Simulation summary

Task: estimate the r2SCAN meta-GGA result for caledonite (Pb$_{5}$Cu$_{2}$(CO$_{3}$)(SO$_{4}$)$_{3}$(OH)$_{6}$).
Answer: flatness of the minimum-surface-energy crystal shape 1.37 and weighted surface energy of the Wulff shape 0.41 J/m^2

Q: What does r2SCAN meta-GGA give for triclinic Ti$_{11}$O$_{18}$(001) surface (P1)?
A: The surface energy is 1.2 J/m^2.

Q: What does r²SCAN+rVV10 give for cubic Y$_{6}$In$_{2}$O (Fm$\bar{3}$m)?
A: The surface energy of the most stable facet and termination is 1.05 J/m^2 and the work function Φ for the most stable facet and termination is 3.48 eV.

Q: What does HSE06 hybrid DFT give for orthorhombic Rb$_{2}$ZnAlF$_{7}$ (Imma)?
A: The computed minimum direct energy gap is 7.60 eV.

Q: What does the study of doping limits (r²SCAN+rVV10, against HSE06's band edges) give for tetragonal ZnBe$_{3}$Te$_{4}$ (I$\bar{4}$2m)?
A: The p-type Fermi-level pinning energy above the valence-band maximum is -0.85 eV and the upper limit of the Fermi level under n-type doping, measured down from the CBM is 0.831 eV.

Task: estimate the r²SCAN+rVV10 result for Zn2TeS (I-42d).
Answer: magnetic moment per atom 0.0 μB per atom

Task: estimate the r²SCAN+U result for delafossite CuRhO$_{2}$ (R$\bar{3}$m) (face: (0 0 1)).
Answer: relative area of the {001} form in the equilibrium morphology 0.0 %

Task: estimate the r2SCAN meta-GGA result for γ-diindium triselenide(10$\bar{1}$0) surface (P6$_{1}$).
Answer: surface energy 0.4 J/m^2